First-principles data

Formula & Space group & Case & Method & Remark & Result \\
\hline
wurtzite ZnO & - & Li(Zn)–N(O) pair, charge -1, spin 1/2, about C3v symmetry, nucleus: O with 4 Zn at 1.96 to 2.02 Å, 3.07 Å from the atom with the most spin, mean of 3 alike & hybrid DFT (HSE06) & - & isotropic ¹⁷O hyperfine coupling a -12.0 MHz; axial ¹⁷O hyperfine coupling b (A∥ = a + 2b) -4.01 MHz; quadrupole coupling eQVzz/h of ¹⁷O 0.42 MHz; field-gradient asymmetry η 0.02; net spin on the atom (in its Voronoi cell) 0.021 electrons; net s spin on the atom (in its PAW sphere) 0.002 electrons \\
SiIN(CH3)2 adsorbed on Si/Ti-terminated Ti5Si3(0001) & - & - & rev-vdW-DF2 & this method missed its lab check; the program warned about an electronic state & formation energy (against CH4(g), NH3(g), SiH4(g), HI(g) and H2(g)) -1.97 eV \\
Pca2_1 Hf₀.₅Zr₀.₅O₂(111) ferroelectric capacitor with Rh(111) electrodes under short-circuit boundary conditions & - & 6 cation planes thick, ordered alloy, fcc Rh strained to fit the film, abrupt single-domain model, polarization counted from cubic fluorite, with 1/2 N added for each outermost cation at its top interface, polarized away from the top interface & r²SCAN+rVV10 & not checked against measurements & out-of-plane electric field in the film (negative if it opposes the polarization) -3.2 MV/cm \\
pristine platinum (111) substrate & - & surface Pt atom (bonded to 9 Pt, and to C and Co of the adsorbate; 0.2 Å above the adsorbate-free surface's top heavy atom) beside the adsorbed product of the step Co(C5H5)(CO)* → Co(C5H5)* + CO* (earlier: CoCp(CO)2 dissociates at its bond to CO), surface coverage 0.94 nm⁻² & r²SCAN on r²SCAN+rVV10 geometries & the program warned about the relaxation's electronic state; the product may have lower forms & Bader charge of Pt (ground state) -0.04 e; Bader charge of Pt (with the core hole, counting its charge) 0.03 e \\
free-standing (-111) slab of monoclinic (P21/c) ZrO₂ with 6 cation layers & - & 2 Zr of the outermost cation layer replaced by Sc, with 1 O vacancy, per 44 Å² cell, no adsorbates & PBEsol on r²SCAN+rVV10 geometries & the same calculation in r2SCAN+rVV10 missed its lab check & segregation energy from the film's middle (negative if favorable) -0.571 eV per Sc \\
O interstitial at the coincidence-lattice interface between C54 TiSi₂(001) and N-terminated TiN(111) & - & one solute atom in 1.38 nm², cells matched 7:19 at the surfaces, in-plane twist 4.2°, TiN strains -3.1% and -3.6%, abc setting ordered shortest to longest & RPBE & the same calculation in r2SCAN missed its lab check; an idealized interface, with no sites tried inside the TiN; may depend strongly on the coverage; the fracture surfaces are metastable; the host has moments that may be an artifact; the conductor would break within itself first & Rice-Wang change in the work of separation per solute atom (negative if embrittling) (solute on the TiN fracture surface) 2.46 eV \\
cubic Y₂O₃ & Ia-3 & F(O)–Hᵢ pair, charge 0, C1 symmetry, local vibrational mode: the 2nd highest of 3 & RPBE at r²SCAN's lattice & - & harmonic wavenumber (80-site cell, one k-point) 1106 cm-1 \\
In interstitial near the amorphous HfO₂/amorphous InGaZn₄O₇ interface & - & 0.4 Å into the amorphous HfO2 from interface 1, bonded to 4 O at charge +3, bonded to 3 O at charge +1, Fermi level at the VBM of amorphous InGaZn4O7, against tetragonal In & HISS & one site in one model; includes a wider rearrangement of the stack; not converged with the cell's size; its depth differs with its charge; a hybrid's energy for a metal is a doubtful reference; not checked against measurements & formation energy (charge +3) -8.77 eV \\
pristine (110) facet of Ta & - & ordered monolayer of the alcohol C8H18O (R-OH → RO* + ½ H2, R = octyl) & r²SCAN+rVV10 on rev-vdW-DF2 geometries & this kind of calculation missed its lab check & packing density with the lowest energy per molecule (out of 3.72, 4.35 and 5.21) 3.72 molecules/nm² \\
amorphous In-Ga-Zn oxide (In:Ga:Zn = 1:3:6) & - & Ga atom (bonded to 4 O at 1.82 to 1.90 Å), defect-free, quenched sample 6 & LAK on r²SCAN geometries & such values missed their lab check; a learned potential made the glass; the sign means little, as η is near 1 & quadrupole coupling C_Q of ⁷¹Ga -10.7 MHz \\
monoclinic HfO2 & P21/c & Sc on Hf's site next to Ta on Hf's site, charge -1, spin 1/2, about C1 symmetry, nucleus: Ta with 7 O at 2.01 to 2.24 Å, part of the defect and with the most spin & r²SCAN on HSE06 geometries & transition-metal guests' couplings missed their lab check; the orbital term is left out, and may be large; the isotropic part lacks core polarization; in a test radical the isotropic part was over 25% off the all-electron value & axial ¹⁸¹Ta hyperfine coupling b (A∥ = a + 2b) -58.8 MHz \\
amorphous indium gallium oxide with an atomic In:Ga ratio of 1:1 & - & In atom (bonded to 5 O at 2.03 to 2.49 Å), undefected host, quenched structure no. 7 & r²SCAN with semicore states & such values missed their lab check, which had only other elements; a learned potential made the glass & quadrupole coupling C_Q of ¹¹⁵In 288 MHz \\
complex of one nitrogen vacancy and 2 hydrogen atoms near the interface of Al₂O₃ on GaN(0001) & - & depth 0.9 Å in the GaN, N-polar (000-1) face against Al₂O₃, interface 2 & hybrid DFT (HSE06) & one site in one model; a metastable level; the passivant doesn't stay bonded at the defect; includes a wider rearrangement of the stack; the defect moves or rebonds away from this site; an unsure charge correction; this method missed its lab check & transition level above valence band of GaN (+5/+4) 2.31 eV \\
pristine β-Ga₂O₃(010) & - & Ge atom (in GeH3; bonded to 3 H, and to O of the surface) of reacted GeH4 (split into GeH3 (on O) and H (on Ga)), surface coverage 0.73 nm⁻² & r²SCAN ΔSCF on r²SCAN+rVV10 geometries & not checked against measurements; the surface is metastable, as it has a lower form; a 3p hole stands in for the 3d one; other products may be lower & core-level Ge 3d5/2 binding-energy shift (relative to Ge bonded to 4 H in gaseous GeH4) 0.14 eV; initial-state part of the Ge 3d5/2 shift (relative to Ge bonded to 4 H in gaseous GeH4) 1.60 eV; final-state (screening) part of the Ge 3d5/2 shift (relative to Ge bonded to 4 H in gaseous GeH4) -1.46 eV \\
hydroxylated α-Al2O3(0001), with 15.3 bridging OH per nm² & - & band of the Al-O stretch of OH bonded to two Al and Hf (mixed with the motion of the slab's own bonds; antisymmetric Al-O stretch of OH bonded to two Al; the lower in wavenumber of 2 such; one mode per cell) at the reacting site before the step O-H* + (O)2HfCl2* → (O)3HfCl* + HCl (earlier: HfCl4 binds at O-H and loses Cl as HCl, then the grafted group loses Cl as HCl to another O-H), 1.4 nm² cell & r²SCAN+rVV10 & not checked against measurements; less sure, as it couples to atoms that were held & infrared intensity (per cell, field normal to the surface) 0.0 km/mol \\
amorphous-phase Ni₃Si & - & melt-quenched, ferromagnetic initial moments, static lattice, two-current model & r²SCAN + Kubo-Greenwood on PBEsol geometries & the same calculation in PBEsol missed its lab check on glasses; spin mixing could raise it; one sample is partly crystalline; this functional tends to overestimate metals' moments; a learned potential made the glass & residual resistivity 92.7 μΩ cm \\